With r²SCAN + Boltzmann transport, we obtain for bcc W(110) with an ordered adlayer of one H atom per primitive surface cell (p(1×1) cell) (remark: this method missed its lab check; the layer's order was imposed; the layer has no moiré or disorder to scatter from) a diffusivity of surface scattering, 1 - p (0 if perfectly specular) of 0.053, a (ρ_film − ρ_0)·t/2 for a thick film with two identical surfaces, averaged over current directions of 0.77 μΩ cm nm, a surface-scattering contribution to the resistivity–thickness product per surface, thick-film limit, current along [001] of 0.50 μΩ cm nm and a surface-scattering contribution to the resistivity–thickness product per surface, thick-film limit, current along [1-10] of 1.04 μΩ cm nm.

With HSE06, we obtain for a self-trapped hole center in the peroxide configuration (q = +2) in amorphous In-Ga-Zn oxide (2:3:1 cation ratio) (remark: a learned potential made the glass; not checked against measurements, and a related check on crystals missed) a σ[ε(+2/0)] across sites at the VBM of 0.21 eV and a s.d. across sites at the valence band maximum of the transition energy level ε(+2/0), with the VBM as the energy zero of 0.23 eV.

Calculations on the 180° domain wall on (010) in polar orthorhombic (Pca21) Hf0.5Zr0.5O2 (with the tetragonal pattern kept and the polar layers shifted by half a cell, cations ordered in planes that alternate along b) with HSE06 on r²SCAN+rVV10 geometries (remark: not checked against measurements; the cell's two walls differ) yield a domain-wall energy of 300.5 mJ/m² and a coherent domain-wall motion barrier per step, with O kept in its cation tetrahedron of 59.8 mJ/m².

With transition-state theory on r²SCAN+rVV10, we obtain for the reaction [C2H4S2]H* + Ru(EtCp)2 → [C2H4S2]Ru(EtCp)* + EtCpH (Ru(EtCp)2 = bis(ethylcyclopentadienyl)ruthenium) at a full inhibitor layer of 1,2-ethanedithiol (bound by ethanedithiol → C2H5S2* + ½ H2; 3.2 per nm²) on bare Ru(0001) (1.57 nm² cell, gas at 10 Pa) (remark: not checked against measurements; other bonds change too; with estimated vibrations) a log10(r_net / s⁻¹) per site at 150 °C, competing reactions neglected of -14.9, a log10(r_net / s⁻¹) per site at 250 °C, competing reactions neglected of -12.4 and a log10(r_net / s⁻¹) per site at 350 °C, competing reactions neglected of -10.6.

With r²SCAN+rVV10, we obtain for a vacuum-separated Hf0.5Zr0.5O2 (111) slab containing 5 cation planes and constructed from the non-centrosymmetric orthorhombic structure (space group Pca2_1) (polar c axis, alternating Hf/Zr planes, (1×2) surface cell, 1 O²⁻ added to the positive face and as many removed from the negative face per 91 Å²) (remark: not checked against measurements) an average bond length of 2-fold coordinated O at the negative polar surface of 2.01 Å, an average net Bader charge of O with 2 cation neighbors at the P− surface of -1.28 e, an average bond length of 3-fold coordinated O at the negative polar surface of 2.16 Å, an average net Bader charge of O with 3 cation neighbors at the P− surface of -1.34 e, an average bond length of 4-fold coordinated O at the negative polar surface of 2.18 Å and an average net Bader charge of O with 4 cation neighbors at the P− surface of -1.34 e.

With r²SCAN+rVV10, we obtain for the NbOI2-type NbOBr2 monolayer (in a form with no polar shift, on its own relaxed lattice) (remark: not checked against measurements) a ΔE relative to the polar phase of 14.15 meV per 8-atom cell.

With one-shot HSE06 on r²SCAN+rVV10 orbitals and geometries, we obtain for a vacuum-separated ZrO2 (110) slab containing 8 cation planes and constructed from the non-centrosymmetric orthorhombic structure (space group Pca2_1) (polar axis [001], H2O-covered surfaces (2 H2O/37 Å² each)) (remark: not checked against measurements; sensitive to the arrangement of H; the k-mesh can miss a band edge) a VBM depth below the mean vacuum level of the two faces of 7.49 eV, an electron affinity referenced to the mean vacuum level of the two surfaces of 1.71 eV and a theoretical E_g (counting any surface states) of 5.78 eV.

Calculations on the gas-phase reaction Sc(OiPr)3 → Sc(OH)(OiPr)2 + propene with transition-state theory on CCSD(T)//PBE0-D3(BJ) (remark: not checked against measurements) yield a log10 of the high-pressure-limit rate constant in s⁻¹ at 200 °C of -18.2, a log10 of the high-pressure-limit rate constant in s⁻¹ at 300 °C of -12.7 and a log10 of the high-pressure-limit rate constant in s⁻¹ at 400 °C of -8.8.

Calculations on Cl atom transfer from adsorbed AlH(CH3)Cl to the Al-terminated RuAl(100) surface, leaving AlH(CH3)* with rev-vdW-DF2 (remark: this method missed its lab check) yield an activation energy (E_a) relative to the adsorbed reactant state of 0.61 eV and an energy of the activated complex relative to the reactant in the gas phase of -1.67 eV.

With r²SCAN+rVV10, we obtain for the reaction In(CH3)3(g) → In(CH3)2* + CH3* (dissociative adsorption; In(CH3)2 goes to the N atom and CH3 to the Ga atom) at two bonded surface atoms (bare Ga and bare N) on clean GaN(11-20) (1.14 nm² cell) (remark: this method missed its lab check on barriers; a lower path may exist) an activation energy with respect to the adsorbed reactant of 0.38 eV, an energy of the transition state above the separated reactants of -1.62 eV and an activation energy for the back reaction of 0.58 eV.

With ωB97M-V//ωB97X-D3(BJ), we obtain for gaseous InMe2(AsH3) (name: (arsine)dimethylindium) (remark: not checked against measurements) a first vertical ionization energy of 6.20 eV, an adiabatic ionization energy (AIE) of 5.29 eV, a vertical electron affinity (VEA) of 0.60 eV, an adiabatic electron affinity (AEA) of 1.21 eV and an E(neutral) − E(anion) at the anion's equilibrium geometry of 1.60 eV.

With r2SCAN, we obtain for an O atom (bonded to 2 In and 1 Ga at 1.79 to 2.17 Å) in InGaZnO4 in the amorphous state (pristine, quenched model 4) (remark: such values missed their lab check; a learned potential made the glass) a ¹⁷O QCC (C_Q) of 3.72 MHz and a η_Q of 0.61.

With HSE06 on r²SCAN+rVV10 geometries, we obtain for a vacuum-separated HfO2 (011) slab containing 8 cation planes and constructed from the non-centrosymmetric orthorhombic structure (space group Pca2_1) (polar axis: c, biaxial strain: +1.5%, adsorbates: none) (remark: not checked against measurements; it may have no barrier to the lower form; only metastable; the k-mesh can miss a band edge) an ionization energy at the positive polar face of 5.29 eV, an ionization potential of the negatively polarized surface of 7.12 eV, an electron affinity (EA) on the face with positive polarisation charge of 1.61 eV, an EA of the negatively polarized surface of 3.44 eV and a theoretical E_g (counting any surface states) of 3.68 eV.

Calculations on TiO2 in the rutile structure with V on 1 of the Ti sites and N on 1 of the O sites in 8 formula units (space group Cm, lowest-energy configuration sampled, fully relaxed at zero pressure, a ≤ b in the parent rutile frame) with PBEsol on r²SCAN+rVV10 geometries (remark: not checked against measurements) yield a mean Born dynamical charge of vanadium in the a direction of 5.36 e, an average Born dynamical charge of V along b of 5.36 e, an average Born effective charge of V along the c axis of 6.42 e, a mean Born dynamical charge of titanium in the a direction of 6.14 e, an average Born dynamical charge of Ti along b of 6.14 e and an average Born effective charge of Ti along the c axis of 7.48 e.

Calculations on the reaction H* + Cl* → HCl(g) (recombinative desorption) at neighbouring atoms of two dimers in one row (Ge-H and Sn-Cl) on otherwise adsorbate-free Ge(001)-(2×1) (lateral cell area of 2.56 nm²) with HSE06-D3(BJ)//r²SCAN+rVV10 (remark: r2SCAN+rVV10 missed its lab check on barriers; the saddle may be that of another motion) yield an E_act of 1.31 eV, a reverse barrier from the adsorbed products of 0.09 eV and an overall barrier height, largest energy difference between any state and a later, higher one, counting desorption of 1.58 eV.

Calculations on the gas-phase reaction RuH2(PF3)4 → Ru(PF3)4 + H2 with ωB97M-V//PBE0-D3(BJ) (remark: not checked against measurements) yield a molar enthalpy of reaction, Δ_rH_m, at 298 K of 165.1 kJ/mol, a Δ_rG (298 K, 1 bar) of 131 kJ/mol, a Δ_rG (500 K, 1 bar) of 108 kJ/mol and a Δ_rG (700 K, 1 bar) of 84 kJ/mol.

Calculations on an unsaturated As bond with As, Ga and In back-bonds, one each, near the interface of Al2O3 on As-terminated In0.5Ga0.5As(001) (1.3 Å into the In0.5Ga0.5As from interface 1, the upper As-terminated (001) face of In0.5Ga0.5As against Al2O3, total charge 0, reaction: As-H + HF → As-F + H2) with HISS (remark: one path at one site in one model; an end point may not be fully relaxed; the path dips below its start; not checked against measurements) yield an initial state (IS) energy with the noninteracting neutral passivated defect and HF gas molecule as the reference of 0.03 eV.

With PBE0-D3(BJ)/SMD//B3LYP-D4, we obtain for aqueous Si-O scission with HF as the etching species (Si(OSiH3)(OH)2-OSiH3 cluster for SiO2) (extra explicit waters: 6, etchant: 1 M, mechanism: associative) (remark: this method missed its lab check; in ωB97M-V/SMD it lies below a neighboring minimum, so is no barrier from that side) a relative Gibbs energy of TS3 (Si-O scission, 25 °C, separated reactants = 0) of 46.1 kJ/mol.

With r²SCAN+rVV10, we obtain for the reaction SiH2Cl2(g) → SiHCl2* + H* (dissociative adsorption) at the two atoms of one dimer (bare Si and bare Si) on clean Si(001)-2×1 (2.36 nm² cell) (remark: not checked against measurements) an adsorption energy prior to reaction, negative for binding of -0.41 eV and a product energy referenced to the separated reactants of -2.39 eV.

Calculations on the gas-phase ion-pair formation e⁻ + Ti(NMe2)3 → Ti(NMe2)2⁺ + NMe2⁻ + e⁻ with ωB97M-V//ωB97X-D3(BJ) (remark: not checked against measurements) yield an E_th (thermochemical, 0 K) of 8.80 eV.

With ωB97M-V//PBE0-D3(BJ), we obtain for the gas-phase reaction W(NtBu)2(NMe2)2 + H2O → W(NtBu)2(NMe2)(OH) + HNMe2 (remark: not checked against measurements; the barrier from the reactants' complex may be much higher) a one-step enthalpic barrier at 298 K, measured from the isolated reactants of 25.1 kJ/mol, a Gibbs free energy of activation at 298 K and 1 bar (one step, relative to separated reactants) of 77 kJ/mol, a Gibbs free energy of activation at 500 K and 1 bar (one step, relative to separated reactants) of 111 kJ/mol and a Gibbs free energy of activation at 700 K and 1 bar (one step, relative to separated reactants) of 146 kJ/mol.

With PBE0-D3(BJ)//ωB97X-D3(BJ), we obtain for gaseous Cu(NMe2)2⁺ (singlet, cation of: bis(dimethylamido)copper) (remark: a ground state's spin is unsure) a ΔE_elec(triplet − singlet) of 0.05 eV.

With RPBE//PBE0-D3(BJ), we obtain for the gas-phase reaction CH3C(CH3)NCCH → CH3CNCCH + CH3 (remark: not checked against measurements) a 298 K enthalpy of reaction of 340.3 kJ/mol.

Calculations on an isolated 1.1 nm thick (100) slab of Mo [Im-3m] (slab of 7 atomic layers, ordered Cl adlayer (10.1 atoms/nm²) on the top surface, 300 K, transport along [011]) with PBEsol on rescaled r²SCAN geometries (remark: not checked against measurements; the adsorbed atoms are so close that they probably repel and overlap; for the clean film: functionals differ widely on its moments) yield a ballistic conductance relative to the clean film along the same crystal direction of 0.786.

With r²SCAN+rVV10, we obtain for HCl on fluorinated cubic bixbyite In2O3(111) with F_br at 3.4 nm⁻² (not dissociated, surface concentration 0.56E14 cm-2) (remark: not checked against measurements; at best metastable, as a reacted form is lower in r2SCAN+rVV10) an energy of adsorption, negative when adsorption is favorable of -0.25 eV.

Calculations on a surface In atom (bonded to 3 P, and to F of the adsorbate; 0.3 Å below the adsorbate-free surface's top heavy atom) beside reacted XeF2 (split into Xe (with no bond to the surface), F (on P) and F (on In)) on clean (110) surface of InP (at a coverage of 0.68/nm²) with r²SCAN ΔSCF on r²SCAN+rVV10 geometries (remark: its lab check passed, but had no case like this; other products may be lower) yield a binding energy offset of the indium 3d5/2 photoemission peak from the substrate's own peak of -0.19 eV, an In 3d5/2 initial-state shift vs. the substrate line of -0.58 eV and a core-hole screening contribution to the In 3d5/2 BE shift relative to the substrate signal of 0.39 eV.

Calculations on silicon-site niobium (Nb_{Si}) in α-quartz SiO2 [P3221] (charge +1, atom: Si with 4 O at 1.60 to 1.66 Å, 3.3 Å from the defect) with HSE06 ΔSCF on r²SCAN geometries (remark: such values missed their lab check; the frozen core may make Si's shifts 10 to 20% too large) yield a change in silicon 2p binding energy from its perfect-crystal value of 0.89 eV.

With RPBE, we obtain for a cluster of 5 Ir atoms on the bare IrO2(110) surface (without surface reaction) (remark: the same calculation in r2SCAN+rVV10 missed its lab check; the thin slab distorts) an energy of the heaped or upright form less the flat-lying form of -1.24 eV.

Calculations on the aqueous cleavage of the Si-Ge bond of Si(GeH3)F2-GeH3 (a cluster model of SiGe) by HF2⁻ (3 further explicit waters, etchant at 1 mol/L, associative path) with ωB97M-V/C-PCM//B3LYP-D4 (remark: this method missed its lab check; B3LYP-D4 and ωB97M-V disagree, so the saddle may be misplaced; ωB97M-V's barriers for Ge and SiGe are far above those from measured etch rates) yield a ΔG‡ at 25 °C (maximum rise in G from the reactants or any prior minimum) of 41.4 kJ/mol and a lg(k/s⁻¹) per bond from Eyring theory at 25 °C and c(etchant) = 1 mol/L of 5.5.

With PBE0-D3(BJ)/SMD//B3LYP-D4 with no outer waters, we obtain for the aqueous conversion of [Ag(SO4)(H2O)3]⁻ (distorted tetrahedral, singlet, ligand bound by 1 sulfuryl O) to [Ag(SO4)(H2O)]⁻ (linear, singlet, ligand bound by 1 sulfuryl O) (balanced by liquid water; ligand, in any protonation state: sulfate) (remark: not checked against measurements; a structure keeps a stray imaginary mode) a standard Gibbs energy change (ΔG°, 25 °C) of -2.2 kJ/mol.

With rev-vdW-DF2, we obtain for the reaction CH2COH* → CH2CO* + H* on Ir(111) (remark: this method missed its lab check) an activation energy (E_a) relative to the adsorbed reactant state of 0.59 eV.

With scalar-relativistic r²SCAN, we obtain for the H + Lu system (two neutral atoms in free space) (energetically lowest electronic state obtained) an E_HOMO at R = 0.07 Å of -3.71 eV, an E_HOMO at R = 0.1 Å of -3.70 eV, an E_HOMO at R = 0.125 Å of -3.69 eV, an E_HOMO at R = 0.15 Å of -3.66 eV, an E_HOMO at R = 0.2 Å of -3.61 eV and an E_HOMO at R = 0.25 Å of -3.61 eV.